DFT results

r²SCAN+rVV10 gives C₂H₁₆N₂Na₄O₁₆P₄Zn (space group P1̄, triclinic) a density-of-states mass of conduction electrons of 0.61 m0, a 300 K effective density of conduction-band states NC of 1.2e+19 cm^-3, an energy of the next conduction band above the lowest one of 0.71 eV, a hole eff. mass of 14 m0, a mh* (DOS) of 9.0 m0 and an effective density of states at the valence band edge at room temperature of 6.8e+20 cm^-3.
r²SCAN gives TiNbSi (space group P-62m) a mean atomic volume of 16 Å³/atom.
r²SCAN predicts that HfPd₂Zn (space group Pmmn, orthorhombic) has a mean Bader charge on hafnium atoms of 1.75 e, a mean Bader charge on palladium atoms of -0.91 e and a mean Bader charge on zinc atoms of 0.06 e.
r²SCAN+rVV10 shifted to the HSE06 gap gives MgNp₂Rb₂Se₆ (space group C2/m, monoclinic) a zero-frequency electronic refractive index of 2.25, a high-frequency dielectric constant of 5.07, a refractive index n (λ = 589 nm) of 2.41, a long-wavelength birefringence of 0.205, a double refraction for 589 nm light of 0.297 and a direct absorption edge (α = 1 μm⁻¹) of 2.63 eV.
r²SCAN gives GaLa₃Zn₂ (space group Cmmm, orthorhombic) a La 5d projected DOS at the Fermi level (states/eV per La atom) of 1.49, a La 4f projected DOS at the Fermi level (states/eV per La atom) of 0.16, a Zn 3d projected DOS at the Fermi level (states/eV per Zn atom) of 0.019, a Ga 4s projected DOS at the Fermi level (states/eV per Ga atom) of 0.034 and a Ga 4p projected DOS at the Fermi level (states/eV per Ga atom) of 0.90.
r²SCAN gives GaRh₄Zn₂Zr (space group P4/mmm, tetragonal) a bulk modulus K of 198 GPa.
r²SCAN gives Fe₂Ga₉ (space group P2₁/c, monoclinic) (remark: metallic, and in good metals electrons carry most of the heat) a bulk-to-shear modulus ratio of 1.65, a compressional wave velocity of 4.50 km s⁻¹, a transverse wave speed cT of 2.60 km s⁻¹, a vm of 2.89 km s⁻¹, a characteristic Debye temperature Θ of 343 K and a minimum lattice thermal conductivity κ_min of 0.86 W/mK.
r²SCAN gives Ag₂BaSr₂ (space group P4/mbm, tetragonal) a stiffness matrix element C11 of 36.9 GPa, a stiffness matrix element C12 of 17.5 GPa, a stiffness matrix element C13 of 16.1 GPa, a stiffness matrix element C33 of 32.0 GPa, a stiffness matrix element C44 of 13.1 GPa and a stiffness matrix element C66 of 11.4 GPa.
r²SCAN+U gives Y2VO5 (space group P212121) a number of 4d electrons per yttrium atom in filled states of 1.1, an Y 4d-band center vs. VBM (occupied states) of -3.91 eV, a number of 3d electrons per vanadium atom in filled states of 2.9, a V 3d-band center vs. VBM (occupied states) of -3.77 eV, a number of 2p electrons per oxygen atom in filled states of 4.9 and an O 2p-band center vs. VBM (occupied states) of -3.51 eV.
r²SCAN predicts that BaMgZn (space group P6̄2m, hexagonal) has an electric field gradient Vzz at Mg of -0.34 ×10²¹ V/m², a Mg quadrupolar asymmetry parameter ηQ of 0.38, an absolute value of the nuclear quadrupole coupling constant of magnesium of 1.64 MHz and a highest zero-field quadrupole resonance frequency of the Mg nuclei of 0.478 MHz.
r²SCAN predicts that SrAgGaGe2 (space group I-4m2) has a calculated E_gap of 0.0 eV.
r²SCAN gives Y2NiIr (space group Amm2) a minimum nickel–iridium bond distance d_min of 2.52 Å, a minimum yttrium–nickel bond distance d_min of 2.91 Å and a minimum yttrium–iridium bond distance d_min of 2.92 Å.
r²SCAN gives Ba3CaAm2O9 (space group P-3m1) a Bader volume averaged over Ba sites of 24.4 Å^3, a Bader volume averaged over Ca sites of 10.8 Å^3, a Bader volume averaged over Am sites of 14.0 Å^3 and a Bader volume averaged over O sites of 14.6 Å^3.
r²SCAN predicts that CaAu4Al3 (space group P4/mmm) has a mean atomic volume of 20 Å³/atom.
r²SCAN predicts that Mn2Pd8Bi (space group C2/m) has a size of the spin moment per manganese atom with spin-orbit interaction included of 4.15 μ_B.
r²SCAN predicts that Cr2Ni9Zn (space group P4/mmm) has a ratio of absorption cross-section to particle volume for a small sphere suspended in water at wavelengths of 400 to 700 nm of 11 μm²/μm³ and a ratio of absorption cross-section to particle volume for a small sphere suspended in water at wavelengths of 700 to 1350 nm of 2.9 μm²/μm³.
r²SCAN+U gives CrO₆SbZn₂ (space group P2₁/m, monoclinic) a number of 5p electrons per antimony atom in filled states of 1.1, a Sb 5p-band center vs. VBM (occupied states) of -5.92 eV, a number of 2p electrons per oxygen atom in filled states of 5.1 and an O 2p-band center vs. VBM (occupied states) of -3.50 eV.
r²SCAN+U gives FeLaO₆SnSr (space group Pc, monoclinic) an electron effective mass at 14° from the normal to the ab plane of 49 m0.
r²SCAN+U gives Fe2ScOsO8 (space group Cmmm) a density-of-states mass of conduction electrons of 1.2 m0, a 300 K effective density of conduction-band states NC of 3.3e+19 cm^-3, a gap to the next-higher conduction band in the same spin channel of 0.24 eV, a hole eff. mass of 2.1 m0, a mh* (DOS) of 3.0 m0 and an effective density of states at the valence band edge at room temperature of 1.3e+20 cm^-3.
r²SCAN+rVV10 gives AgAlP2Se6 (space group C2) a mh* (DOS) of 0.73 m0, an effective density of states at the valence band edge at room temperature of 1.6e+19 cm^-3 and an energy separation between the two highest valence bands of 0.42 eV.
r²SCAN predicts that Ag₆GaZn₅ (space group Cmmm, orthorhombic) has a ratio of absorption cross-section to particle volume for a small sphere suspended in water at wavelengths of 400 to 700 nm of 16 μm²/μm³ and a ratio of absorption cross-section to particle volume for a small sphere suspended in water at wavelengths of 700 to 1350 nm of 2.3 μm²/μm³.
r²SCAN predicts that La2NiGe2 (space group C2/m) has a stiffness matrix element C46 of 9.3 GPa.
r²SCAN gives GaPt₃ (space group I4/mcm, tetragonal) a DOS at EF with SOC of 0.56 per eV per atom.
r²SCAN gives Al₃Ca₃Pd (space group C2/m, monoclinic) a reflectance at a wavelength of 450 nm of 60 %, a reflectance at a wavelength of 550 nm of 66 %, a reflectance at a wavelength of 633 nm of 67 % and a reflectance at a wavelength of 650 nm of 68 %.